Computed values

DFT-PBEsol predicts that As2In3N (space group I-4m2, No. 119) has a G_VRH of 27.28 GPa, a Young's modulus E in the Hill approximation of 72.66 GPa, a C11 of 117.7 GPa, a C12 of 45.15 GPa, a C13 of 59.20 GPa and a C33 of 88.13 GPa. rVV10 predicts that Cu3Ga3S3SeTe2 (space group P31m, No. 157) has a volume per atom of 23.2 Å3/atom. hybrid DFT (HSE06) predicts that ordered W0.5Mo0.5O3 (space group R3m, No. 160) (under 2 GPa pressure) (remark: without LO-TO splitting) has a highest Γ-point phonon frequency of 1104 1/cm. DFT (r2SCAN) gives HgPb2S5Sn2 (space group Cm, No. 8) (under biaxial strain of -0.75% in the (010) plane) a calculated direct band gap of 0.774 eV. hybrid DFT (HSE06) predicts that Br2Cl2Cs2Pb (space group I4/mmm, No. 139) has a calculated direct band gap of 3.286 eV. DFT-PBEsol predicts that AsAuTe4 (space group C2/m, No. 12) has a formation energy of -0.03 eV atom⁻¹. PET-OMat-S+D3(BJ) (machine-learned potential) gives Cd7S2Se2Te3 (space group R3m) a volume per atom of 30.1 Å3/atom. DFT (r2SCAN) gives Ba3GeO (space group Pm-3m, No. 221) a highest Γ-point phonon frequency of the simulation cell of 318.4 1/cm. DFT (r2SCAN) gives B2InO6Sr (space group R-3, No. 148) a volume per atom of 12.5 Å3/atom. DFT-PBEsol gives Rh5Zn (space group Cmmm, No. 65) (remark: without LO-TO splitting) a highest Γ-point phonon frequency of 238 1/cm. DFT-PBEsol gives SSe2Sn4Te (space group Cmmm, No. 65) (remark: without LO-TO splitting) a highest Γ-point phonon frequency of 160 1/cm. DFT-PBEsol predicts that Al2GaN4Sc (space group P3m1, No. 156) (uniaxial [0001] strain of -0.5%) has a lowest optical phonon frequency at Γ (imaginary shown as negative) of 114.2 1/cm, an average lattice thermal conductivity at 300 K of 68.31 W/(m·K), a phonon thermal conductivity perpendicular to the c-axis at 300 K of 86.70 W/(m·K), a phonon thermal conductivity along the c-axis at 300 K of 31.54 W/(m·K) and a κl,avg (300 K, no isotope scattering) of 69.81 W/(m·K). DFT (r2SCAN) gives HfIr2Sc2 (space group P-3m1, No. 164) a volume per atom of 19.7 Å3/atom. hybrid DFT (HSE06) predicts that Pb2Bi2STe4 (space group R3m) has a calculated band gap Eg of 0.56 eV. mBEEF predicts that AlLuO8Ta2 (space group Cmmm, No. 65) (remark: doubtful: it includes the strain energy of another functional's geometry) has a formation energy of -3.23 eV atom⁻¹. DFT (r2SCAN) predicts that B19 PtTi (space group Pmma, No. 51) (under biaxial strain of -1% in the (001) plane) (remark: without LO-TO splitting) has a highest Γ-point phonon frequency of 268 1/cm. BEEF-vdW predicts that Hf2S2Se4Zr (space group C2, No. 5) has a volume per atom of 26.7 Å3/atom. DFT-PBEsol gives Be2Cd3STe4 (space group Imm2, No. 44) a longitudinal wave velocity of the polycrystalline aggregate of 3.770 km s⁻¹, a polycrystalline transverse sound velocity of 1.987 km s⁻¹ and a Debye temperature ΘD from the average sound velocity of 221.5 K. HSE12s gives Cd3Zr2 (space group P4/nmm, No. 129) (remark: doubtful) a D(E) averaged from about 0.2 eV below to about 0.2 eV above EF of 0.583 states/eV per atom. DFT-PBEsol gives CaZrGeO5 (space group C2/c) an average high-frequency dielectric constant of 3.948 and a direction-averaged n(0) of 1.987. DFT (r2SCAN) gives AuCoCuSn (space group P3m1, No. 156) a D(E) averaged from about 0.2 eV below to about 0.2 eV above EF of 0.550 states/eV per atom, a mean Fermi speed of 3.920 10⁵ m/s, a Drude plasma energy ħω_p averaged over directions of 3.909 eV, a Drude plasma frequency for light polarized in the basal plane of 4.171 eV, a c-axis unscreened plasma energy of 3.323 eV and a ρ × λ (directional average) of 14.71 10⁻¹⁶ Ω m². DFT (r2SCAN) predicts that AgAl2Co2 (space group Cm, No. 8) has a D(E) averaged from about 0.4 eV below to about 0.4 eV above EF of 0.530 states/eV per atom, a DOS spin polarization near EF of -38.63 % and a highest spin magnetic moment among all atomic sites of 1.633 Bohr magnetons. r2SCAN+rVV10 predicts that Ca4O12PbZr3 (space group Im-3m, No. 229) has a calculated band gap Eg of 3.49 eV. r2SCAN+SOC gives TiNbMoAl (space group P4mm) (+3.6% shear strain between [001] and [110]) a D(E) averaged from about 0.2 eV below to about 0.2 eV above EF of 0.466 states/eV per atom, a mean Fermi speed of 2.949 10⁵ m/s, an energy relative to the unstrained structure of 5.161 meV per atom and a shear stress σs of 2.690 GPa.